1. As2Pd7Zr (I4/mmm), substitutional Nb impurity at the Zr site, 1 in every 5 substituted: r²SCAN unit-cell edge length a 4.044 angstrom, cell length c 20.11 angstrom, average distance from the impurity site to the 12 nearest atoms 2.800 angstrom, atomic volume change ΔΩ/Ω0 -0.285 %
2. BaIrIn2 (R3m), Ge substituting for In (site 2 of 2), 1 in 16: r²SCAN unit-cell edge length a 4.672 angstrom, cell length c 17.91 angstrom, average distance from the impurity site to the 6 nearest atoms 2.840 angstrom, atomic volume change ΔΩ/Ω0 -1.162 %